Calculated properties

Sn5Si6 [C2/c] was studied in LDA (VWN), where its mean density of states in a window of roughly ±0.4 eV centred on E_F equals 0.464 states/eV per atom.
Within PBE, Zn6B2C3O3 [Pmm2, orthorhombic] (at a pressure of 9 GPa) is found to have a mean density of states in a window of roughly ±0.4 eV centred on E_F of 0.194 states/eV per atom.
Within PBEsol, calcium nickel hydride (Ca2NiH4) [Cmmm, orthorhombic] is found to have a mean density of states in a window of roughly ±0.4 eV centred on E_F of 0.299 states/eV per atom.
Mg2LaNi9 [R-3m] (+1% biaxial strain in the (0001) plane, other dimensions held) was studied in optB88-vdW, where its mean density of states in a window of roughly ±0.4 eV centred on E_F equals 1.012 states/eV per atom and its maximum atom-resolved spin moment equals 0.238 μB.